According to ωB97M(2)//PBE0-D3(BJ), the gas-phase reaction RhCl(PF3)2 + H2 → RhH(PF3)2 + HCl (remark: not checked against measurements) has a reaction enthalpy ΔH<sub>r</sub> at T = 298 K of 91.5 kJ mol⁻¹.
According to PBE0-D3(BJ)//ωB97X-D3(BJ), the bimolecular gas-phase exchange TaBr<sub>5</sub> + Zn(C<sub>2</sub>H<sub>5</sub>)<sub>2</sub> → Ta(C<sub>2</sub>H<sub>5</sub>)Br<sub>4</sub> + Zn(C<sub>2</sub>H<sub>5</sub>)Br (remark: not checked against measurements) has an enthalpy change of the reaction at 298 K of -57.0 kJ mol⁻¹.
At the r²SCAN-D4//ωB97X-D3(BJ) level, the gas-phase reaction HF + Si(OSiH3)3 → H + SiF(OSiH3)3 (second reactant: a molecular model of an E′ centre, which is a threefold Si with an unpaired electron; surface modeled: silica) (remark: not checked against measurements) shows an enthalpy change of the reaction at 298 K of -114.9 kJ mol⁻¹.
According to PW6B95-D3(BJ)//ωB97X-D3(BJ), the gas-phase reaction Hf(CH3O)3Cp + Si(NH2)4 → Hf(NHSi(NH2)3)(CH3O)2Cp + CH3OH (second reactant: a molecular model of an amino group; surface modeled: silicon nitride) (remark: not checked against measurements; the new group bends back onto the metal, which a surface may not allow) has an enthalpy change of the reaction at 298 K of 27.3 kJ mol⁻¹.
At the CCSD(T)//PBE0-D3(BJ) level, the gas-phase reaction MoO2I2 → MoO2I + I (remark: not checked against measurements) shows a reaction enthalpy Δ<sub>r</sub>H at T = 298 K of 279.7 kJ mol⁻¹.
At the ωB97M-V//ωB97X-D3(BJ) level, the bimolecular gas-phase exchange MoOCl<sub>4</sub> + AlH<sub>3</sub> → MoH(O)Cl<sub>3</sub> + AlH<sub>2</sub>Cl (remark: not checked against measurements) shows an enthalpy change of the reaction at 298 K of -123.0 kJ mol⁻¹, a free enthalpy of reaction Δ<sub>r</sub>G at 100 °C and 1 bar of -134.8 kJ mol⁻¹, a free enthalpy of reaction Δ<sub>r</sub>G at 200 °C and 1 bar of -138.1 kJ mol⁻¹, a free enthalpy of reaction Δ<sub>r</sub>G at 300 °C and 1 bar of -141.2 kJ mol⁻¹ and a free enthalpy of reaction Δ<sub>r</sub>G at 400 °C and 1 bar of -144.4 kJ mol⁻¹.
According to r²SCAN+rVV10//PBE0-D3(BJ), the gas-phase reaction cyclo[C(CH3)CH2CH2CHCHCH] → cyclo[C(CH2)CH2CHCHCHCH] + H2 (remark: not checked against measurements) has a reaction enthalpy Δ<sub>r</sub>H at T = 298 K of 115.1 kJ mol⁻¹.
According to PBE0-D3(BJ), the gas-phase reaction SnH3Et → SnH2 + C2H6 (remark: not checked against measurements) has a reaction enthalpy ΔH<sub>r</sub> at T = 298 K of 56.6 kJ mol⁻¹ and a reaction entropy at 298 K and 1 bar of 133 J/(mol K).
According to ωB97M(2)//PBE0-D3(BJ), the gas-phase reaction AlHMe2 + NH3 → AlHMe(NH2) + CH4 (remark: not checked against measurements) has a reaction enthalpy ΔH<sub>r</sub> at T = 298 K of -102.9 kJ mol⁻¹.
According to CCSD(T)//ωB97X-D3(BJ), the bimolecular gas-phase exchange HfCl<sub>4</sub> + Si<sub>2</sub>H<sub>6</sub> → HfHCl<sub>3</sub> + SiH<sub>3</sub>SiH<sub>2</sub>Cl (remark: not checked against measurements) has an enthalpy change of the reaction at 298 K of 116.8 kJ mol⁻¹.
According to PBE0-D3(BJ), the gas-phase reaction IrCl(CO)2 + NH3 → Ir(NH2)(CO)2 + HCl (remark: not checked against measurements) has a reaction enthalpy ΔH<sub>r</sub> at T = 298 K of 53.6 kJ mol⁻¹ and a reaction entropy at 298 K and 1 bar of -9 J/(mol K).
According to ωB97M-V//PBE0-D3(BJ), the gas-phase reaction BH2I → BHI + H (remark: not checked against measurements) has a reaction enthalpy Δ<sub>r</sub>H at T = 298 K of 439.0 kJ mol⁻¹.
At the ωB97M-V//ωB97X-D3(BJ) level, the gas-phase reaction Mo(MeCp)(CO)(NO) + cyclo[NHSiH2NHSiH2] → MoH(cyclo[NSiH2NHSiH2])(MeCp)(CO)(NO) (second reactant: a molecular model of a silazane ring of two Si; surface modeled: silicon nitride) (remark: not checked against measurements; a structure keeps a stray imaginary mode) shows an enthalpy change of the reaction at 298 K of -84.4 kJ mol⁻¹, a free enthalpy of reaction Δ<sub>r</sub>G at 100 °C and 1 bar of -16.5 kJ mol⁻¹, a free enthalpy of reaction Δ<sub>r</sub>G at 200 °C and 1 bar of 2.7 kJ mol⁻¹, a free enthalpy of reaction Δ<sub>r</sub>G at 300 °C and 1 bar of 21.9 kJ mol⁻¹ and a free enthalpy of reaction Δ<sub>r</sub>G at 400 °C and 1 bar of 41.0 kJ mol⁻¹.
At the ωB97M-V//ωB97X-D3(BJ) level, the gas-phase conversion of SiCl(CH<sub>3</sub>)<sub>3</sub> to CH<sub>3</sub>Si(CH<sub>3</sub>)<sub>2</sub>SiH<sub>3</sub> via silylation by SiH<sub>4</sub> with release of HCl (remark: not checked against measurements) shows an enthalpy change of the reaction at 298 K of 124.9 kJ mol⁻¹, a free enthalpy of reaction Δ<sub>r</sub>G at 100 °C and 1 bar of 121.0 kJ mol⁻¹, a free enthalpy of reaction Δ<sub>r</sub>G at 200 °C and 1 bar of 120.0 kJ mol⁻¹, a free enthalpy of reaction Δ<sub>r</sub>G at 300 °C and 1 bar of 118.9 kJ mol⁻¹ and a free enthalpy of reaction Δ<sub>r</sub>G at 400 °C and 1 bar of 117.8 kJ mol⁻¹.
According to CCSD(T)//PBE0-D3(BJ), the gas-phase reaction Zr(NMe2)3(NEtMe) → ZrH(NMe2)3 + MeN=CHMe (remark: not checked against measurements) has a reaction enthalpy ΔH<sub>r</sub> at T = 298 K of 172.7 kJ mol⁻¹.
According to ωB97M(2)//PBE0-D3(BJ), the gas-phase reaction Al(C2H5)Br2 → AlHBr2 + C2H4 (remark: the same calculation in ωB97M-V missed its lab check) has a reaction enthalpy Δ<sub>r</sub>H at T = 298 K of 130.9 kJ mol⁻¹.